Simulation summary

## 2H-WS2 (space group #194), Be at the W position
hybrid DFT (HSE06) results
distance from the Be atom to its nearest neighbour, S (charge 0): 2.02 Å
displacement of the Be atom from the lattice site (charge 0): 0.81 Å
distance from the Be atom to its nearest neighbour, S (charge -1): 2.02 Å
displacement of the Be atom from the lattice site (charge -1): 0.79 Å